{"compound": "beta-Ga2O3", "space_group": "C2/m", "system": "vanadium (V, which isn't a vacancy) on Ga's site, in its lowest form at each charge", "method": "DD-r2SCAN", "remark": "the supercell may bias an open shell's anisotropy; not checked against measurements", "strain derivative of the defect formation energy, dE_f/dε, for biaxial tension in the (001) plane, q = +1, EF at the VBM [meV/%]": 27, "strain derivative of the defect formation energy under uniaxial tension along [100], charge state +1, Fermi level at the VBM [meV/%]": 21}
{"compound": "α-bismuth triselenide", "system": "interstitial Mo atom (Mo_i)", "method": "hybrid DFT (HSE06)", "remark": "this charge state isn't settled", "dNN(Mo–Se) at q = +3 [Å]": 2.64}
{"compound": "gaseous SF3Br", "system": "name: bromotrifluorosulfur", "method": "binary-encounter-Bethe (BEB) theory on Hartree-Fock orbitals with an ωB97M-V threshold", "remark": "this method missed its lab check", "maximum of the total ionization cross section σ_ion(E) for electron collisions [Å²]": 8.67}
{"compound": "single Ni adatom at an A step (with a square microfacet) of Ru(0001)", "method": "transition-state theory on r2SCAN+rVV10 with PBEsol's prefactor", "remark": "this method missed its lab check on barriers; the slab's magnetism may be an artefact; the prefactor is assumed, and may be tenfold off", "push-out rate per path for descending the step at 25 °C [s⁻¹]": 0.52, "push-out rate per path for descending the step at 100 °C [s⁻¹]": 200, "push-out rate per path for descending the step at 250 °C [s⁻¹]": 170000, "push-out rate per path for descending the step at 400 °C [s⁻¹]": 7.3e+06}
{"compound": "ZnInGaO4", "space_group": "R3m", "system": "Fe on In's site, ordered model, charge +1, 4 unpaired electrons", "method": "DFT (PBEsol)", "remark": "its small supercell probably lowers the symmetry", "nearest-neighbor Fe–O distance [Å]": 1.90, "bond-stretching force constant k between Fe and its nearest O neighbor [eV/Å²]": 5.1, "interatomic distance r_Fe–O (2nd nearest O) [Å]": 1.91, "bond-stretching force constant between iron and its 2nd closest oxygen atom [eV/Å²]": 4.3, "3rd shortest Fe–O interatomic distance [Å]": 1.93, "k_stretch(Fe–O) for the 3rd nearest O [eV/Å²]": 3.5}
{"compound": "ZrO2 in the polar orthorhombic (Pca2₁) phase with anion-site C (1.56%) and compensating vacancies on 1.56% of the O sites", "system": "stress-free, Zr32CO62 cell, lowest unconstrained path found for polarization reversal in 32 formula units", "method": "DFT (PBEsol)", "remark": "not checked against measurements; its saddle is one of uniform reversal", "ferroelectric switching energy barrier [meV per formula unit]": 15.4}
{"compound": "amorphous gallium zinc oxide with an atomic Ga:Zn ratio of 1:2", "system": "O atom (bonded to 1 Ga and 2 Zn; 3.56 Å from the defect) at interstitial H (charge -1; as a hydroxyl; nearest metals Ga at 2.4 Å, Zn at 2.4 Å, Zn at 2.5 Å, Zn at 2.6 Å and Zn at 2.7 Å)", "method": "DFT (r2SCAN)", "remark": "such values missed their lab check; a learned potential made the glass; metals trap two of the electrons, and in HSE06 such forms are almost never as stable as charge +1", "nuclear quadrupole coupling constant C_Q of ¹⁷O [MHz]": 5.52, "asymmetry parameter of the nuclear quadrupole interaction": 0.25}
{"compound": "H2O2* → 2 OH* on O-precovered Rh(111) (11.9 O/nm²)", "system": "1.01 nm² cell", "method": "r2SCAN+rVV10//rev-vdW-DF2", "remark": "the same calculation in rev-vdW-DF2 missed its lab check on clean surfaces' barriers; the energy of spin polarization is rev-vdW-DF2's; any barrier to entering the layer is left out; the slab's lower magnetic state isn't used", "transition-state energy referenced to the vapour-phase reactant [eV]": -0.30}
{"compound": "reaction Zr(CH3)2Cp2(g) + 2 SiH3CH3(g) → ZrSi2(s) + CpH(g) + 9/2 C2H4(g) + 2 H2(g)", "method": "rev-vdW-DF2", "remark": "this method missed its lab check, putting depositions too far uphill", "ΔE_elec of reaction [eV]": 2.78, "Gibbs free energy of reaction at 200 °C and 1 bar partial pressure of each gas [eV]": -0.20, "Gibbs free energy of reaction at 300 °C and 1 bar partial pressure of each gas [eV]": -0.79, "Gibbs free energy of reaction at 400 °C and 1 bar partial pressure of each gas [eV]": -1.39}
{"compound": "the reaction SiClF2* → SiF2* + Cl* on Si/Ti-terminated Ti5Si3(0001)", "method": "r2SCAN+rVV10//rev-vdW-DF2", "remark": "the same calculation in rev-vdW-DF2 missed its lab check; run without spin, with rev-vdW-DF2's change with spin added; the program warned about an electronic state", "activation energy from the adsorbed reactant [eV]": 0.83}
{"compound": "amorphous indium gallium oxide with an atomic In:Ga ratio of 1:2", "system": "O atom (bonded to 2 In and 2 Ga; to 2 In and 1 Ga without the defect; 2.49 Å from the defect) at interstitial H (charge -1; as H on metal; nearest metals Ga at 1.7 Å, In at 1.9 Å, Ga at 3.0 Å, Ga at 3.3 Å and In at 3.3 Å)", "method": "DFT (r2SCAN)", "remark": "not checked against measurements; a learned potential made the glass; usually not the lowest form at this charge; without the cell's charged background, about 0.2 eV higher per unit of positive charge; with the core hole its sign may differ", "O 1s binding energy shift in the initial-state approximation, relative to the O mean in the pristine film [eV]": -0.27, "O 1s BE shift (initial state only, same atom, defective minus pristine) [eV]": -0.21}
{"compound": "cubic zinc(II) sulfide", "system": "S on the Zn site (SZn), net spin 0 μB at charge 0 and 1 μB at charge -1", "method": "hybrid DFT (HSE06)", "remark": "the carrier changes its orbital on the way; one vibration describes it poorly; from an extrapolated curve; such barriers missed their lab check, and real ones can be far lower", "classical activation energy for electron capture at charge 0, from the CC diagram [eV]": 0.00}